First-principles data

Task: estimate the HSE06 on r²SCAN geometries result for an In atom (neighbours O at 2.09, 2.15, 2.16, 2.21, 2.24 and 2.42 Å; nearest metal Ga at 3.06 Å; 4.04 Å from the defect) at an O vacancy holding one H (charge 0; as H on metal; the missing O was bonded to 1 In and 2 Zn; nearest metals Zn at 1.3 Å, Zn at 2.1 Å, In at 2.1 Å, Ga at 3.1 Å and Zn at 3.7 Å) in underdense amorphous InGaZnO4 of density 5.53 g/cm³ (remark: not checked against measurements; a learned potential made the glass; it may ionize in a larger cell; this method's Ga and In couplings were 30 to 70% too small in two measured radicals; the isotropic part lacks core polarization; this form is never the stable one in HSE06).
Answer: Fermi contact term for ¹¹⁵In 169 MHz, principal value of A(¹¹⁵In) with the smallest magnitude 166 MHz, A_mid(¹¹⁵In) (hyperfine principal value of intermediate magnitude) 166 MHz and ¹¹⁵In A-tensor principal value (largest by absolute value) 174 MHz